With r2SCAN ΔSCF on r2SCAN+rVV10 geometries, we obtain for a surface Ru atom (bonded to 6 Al and 4 Ru, and to C of the adsorbate; 0.1 Å above the adsorbate-free surface's top heavy atom; one of 2 alike) beside reacted Mo(CO)6 (split into C5MoO5 (on Al and Ru) and CO (on Al and Ru)) on clean RuAl(110) slab (coverage 1.00 per nm²) (remark: its lab check passed, but had no case like this; its calibration, in a metal, may not carry over; other products may be lower) a core-level Ru 3d5/2 binding energy (from the Fermi level, calibrated to one measured line) of 278.70 eV.

With HSE06 on r2SCAN geometries, we obtain for an O atom (bonded to 1 In, 1 Ga and 1 Zn; 3.80 Å from the defect) at an O vacancy (charge +2; the missing O was bonded to 1 In, 2 Ga and 1 Zn; nearest metals Ga at 2.3 Å, In at 2.4 Å, Ga at 2.5 Å, Ga at 2.8 Å and Zn at 2.9 Å) in InGaZnO4 (amorphous) (remark: such values missed their lab check; a learned potential made the glass; the sign means little, as η is near 1) a quadrupole coupling C_Q of ¹⁷O of 4.65 MHz.

With r2SCAN on r2SCAN+rVV10 geometries, we obtain for an N atom (bonded to 2 C and Ta; N-C 1.45 to 1.46 Å, N-Ta 1.98 Å) of intact adsorbed Ta(NMe2)5 on (OH + H)/Si(100)-(2×1) (one pair per dimer, all OH on one side of the row) (coverage 0.85 per nm²) a Bader charge of N (ground state) of -1.26 e, a Bader charge of N (with the core hole, counting its charge) of -1.19 e and an adsorbate's gain of Bader electrons with the core hole (which overstates the charge transfer) of 0.12.

Calculations on the reaction BHBr* → BBr* + H* on Mo(110) with RPBE//rev-vdW-DF2 yield an activation barrier from the adsorbed reactant of 0.24 eV.

With r2SCAN on r2SCAN+rVV10 geometries, we obtain for a free-standing (100) film of 8 cation layers cut from tetragonal (P42/nmc) HfO2 (indexed on a 3.6 × 3.6 × 5.2 Å cell, with 2 H2O taken up on each face per 37 Å² cell) (remark: the same calculation in r2SCAN+rVV10 missed its lab check; rough, as the bare film leaves this phase) an energy change from the bare film (per H2O taken up, negative if favorable) of -1.389 eV.

With r2SCAN on r2SCAN+rVV10 geometries, we obtain for a Cl atom (in Cl3MoO; bonded to Mo; one of 3 alike) of the adsorbed product of the step O-H* + MoOCl4 → O-MoOCl3* + HCl on α-cristobalite SiO2(101) with 4.9 Q³ silanols/nm² (coverage 0.61 per nm²) (remark: the product may have lower forms) a Bader charge of Cl (ground state) of -0.49 e and a range of the initial-state Cl 2p3/2 shifts over the like atoms (highest less lowest) of 0.06 eV.

With PBE0-D3(BJ), we obtain for the gas-phase reaction SnH3Et → SnH4 + C2H4 (remark: not checked against measurements) an activation enthalpy at 298 K (one step) of 342.0 kJ/mol and an activation entropy at 298 K and 1 bar (one step) of -6 J/(mol K).

Calculations on the (11-22) symmetric tilt grain boundary about the [1-100] axis in hcp Ru with r2SCAN yield a shortest Ru-Ru distance of 2.50 Å.